Calculated properties

At the DFT-HSE06 level, a (110) slab of Ba4P2O (space group Cmce) (Ba termination above Ba and P, from the bulk band edges) shows an IP of 2.60 eV.
According to r²SCAN with HSE06 band edges, the Mg_Ga defect in NbGaO4 (space group C2/m) has a number of unpaired electrons in the +2 charge state of 1, a number of unpaired electrons in the +1 charge state of 0.00, a number of unpaired electrons in the 0 charge state of 1 and a number of unpaired electrons in the -1 charge state of 0.00.
At the r²SCAN+rVV10 level, the (001) surface of InTeSe3 (space group P21/m) (ending in Se over Te) shows a surface energy γ of 0.31 J/m².
According to r²SCAN+rVV10 with HSE06 band edges, the Pd_i defect in PdSe2O5 (space group C2/c) (at the chemical potentials of the host's decomposition phases) (remark: further charges may be stable) has an energy of defect formation with the Fermi level at the gap centre of 2.46 eV.
According to DFT-HSE06, a vacancy of N next to interstitial H in BN (space group F-43m) (remark: v_N–H_i(-1) can rearrange into a lower defect; v_N–H_i can rearrange into a lower defect; shallow levels aren't counted) has a most negative stable charge state of -1 e.
According to r²SCAN+rVV10 with HSE06 band edges, Ba on Au's site in K5AuP2 (space group P63/mmc) (remark: further charges may be stable) has a number of unpaired electrons in the +1 charge state of 0.00 and a number of unpaired electrons in the 0 charge state of 1.
At the DFT-r2SCAN level, the (001) surface of SrCa2YS4 (space group P2/m) (ending in half a plane of SrCa over 2 S) shows a shift of the outer Sr atoms toward the vacuum, relative to the slab midplane of 0.04 Å and a shift of the outer Ca atoms toward the vacuum, relative to the slab midplane of -0.31 Å.
At the DFT-r2SCAN level, a (01-12) slab of Ru3HfBa4O12 (space group R-3m) (BaO termination above BaO2) shows an isotropic surface stress f (tensile positive) of 0.8 N/m.
At the r²SCAN+rVV10 level, NaAsBr4 (space group C2/c) shows a theoretical bandgap in the monolayer limit of 3.19 eV and a theoretical minimum vertical band gap of the free-standing layer of 3.20 eV.
At the DFT-r2SCAN level, a Ge_In-N_O pair in bixbyite In2O3 (space group Ia-3) shows a metastable (4+/3+) level relative to the valence band maximum of -0.46 eV, a metastable (3+/2+) level relative to the valence band maximum of 0.75 eV, a metastable (2+/+) level relative to the valence band maximum of 0.59 eV and a metastable (+/0) level relative to the valence band maximum of 0.91 eV.
At the r²SCAN with HSE06 band edges level, the Sn_Mg defect in stannite SnMgCu2S4 (remark: further charges may be stable) shows a (2+/+) level relative to the valence band maximum of 0.57 eV, a (2+/+) level's depth below the conduction band minimum of 0.91 eV, a (+/0) level relative to the valence band maximum of 0.84 eV and a (+/0) level's depth below the conduction band minimum of 0.64 eV.
According to DFT-r2SCAN, the (10-1) surface of Cu2(PO4)F (space group C2/c) (ending in O over CuO, from the bulk band edges) has an IP of 7.07 eV.
At the DFT-HSE06 level, Cl_i diffusion in corundum Al2O3 (1+ charge state) (remark: this method missed its lab check) shows an Em (3D) of 1.69 eV.
At the DFT-r2SCAN level, a (111) slab of ScB4 (space group P4/mbm) (half a layer of Sc termination above 2 B) shows a surface energy γ of 1.79 J/m².
According to DFT-r2SCAN, a dilute F solute on O's site in SrRuO3 (space group I4/mcm) has a ΔH_sol at saturation of 1.39 eV and a solute relaxation volume of 3.1 Å³ per solute atom.
At the DFT-r2SCAN level, the V_Ge^{×} defect in Heusler FeCo2Ge (space group Fm-3m) (germanium chemical potential at its upper limit) (remark: ends as Co on Ge's site beside a vacancy of Co) shows a formation energy of 1.60 eV.
At the r²SCAN with HSE06 band edges level, the N_O defect in Ga4SiO8 (space group C2/m) (Wyckoff position 4i (0.35, 0, 0.54), at the chemical potential limit that most favours the defect) shows an energy of defect formation with the Fermi level at the gap centre of 2.13 eV.
According to DFT-r2SCAN, a Be_Al-Be_Al pair in AlN has a (-/2-) level relative to the valence band maximum of 1.37 eV.
According to DFT-r2SCAN, the (100) surface of CeRu4P12 (space group Im-3) (ending in CeP4 over 4 P, from the bulk band edges) has an IP of 4.77 eV.
At the DFT-r2SCAN level, the (111) surface of Ca6InO8 (space group Fm-3m) (ending in half a plane of Ca over O) shows an E_vac − EF of 2.10 eV.
At the DD-RSH-CAM level, Ag vacancy in AgCuCdSiTe4 (space group I-4) shows a (0/-) level relative to the valence band maximum of 0.04 eV and a (0/-) level's depth below the conduction band minimum of 1.35 eV.
According to r²SCAN+rVV10 with HSE06 band edges, Li on Zn's site in ZnAs2O4 (space group P21/c) (remark: further charges may be stable) has a number of unpaired electrons in the 0 charge state of 1 and a number of unpaired electrons in the -1 charge state of 0.00.
At the RPA+ on r²SCAN's orbitals level, F_i diffusion in CdTe (1- charge state) (remark: this method missed its lab check) shows an Em (3D) of 0.97 eV.
According to r²SCAN+rVV10, a (110) slab of SnZnCuAgSe4 (space group I-4) (Se termination above AgZn and, on the other side, Se termination above CuSn) has an average surface energy of the two slab faces of 0.57 J/m² and an average of the principal surface stresses (mean of both faces, tension positive) of 0.4 N/m.